Computed values

YAu3O6 (C2/m) | r2SCAN meta-GGA | formation energy from the elements: -1.13 eV per atom
MnZrGe (013) (Pnma) | r2SCAN meta-GGA | E_surf: 1.89 J m⁻²
ZnCuSrF7 (Imma) | r2SCAN meta-GGA | crystallographic density Dx: 4.22 g/cm³ | decomposition energy (negative if stable): 14 meV per atom | E_coh: 4.03 eV per atom
LiSrCuSnSe4 (I-4) | DD-r²SCANH with spin-orbit coupling | calculated band-gap energy: 1.87 eV
FePtBe2 (I4/mmm) | r2SCAN meta-GGA | mean atomic volume: 10.7 Å^3/atom
V6P4O19H3F (P1), element: V | PBEsol+U+V | average linear-response Hubbard U: 6.39 eV | mean extended Hubbard parameter V for metal–ligand pairs (linear response): 1.23 eV | d-orbital contribution to the valence band maximum from PBEsol+U+V: 72 %
LiZn2O2F (Cmc21) | derived from G0W0@HSE06 | band gap increase from HSE06 to G0W0: 1.40 eV
Co3H (0001) (P63/mmc) | r2SCAN meta-GGA | work function Φ: 4.77 eV